Task: estimate the LDA result for WMoGeSi3 (P4mm, #99).
Answer: D(E) averaged from about 0.2 eV below to about 0.2 eV above E_F 0.117 states/eV per atom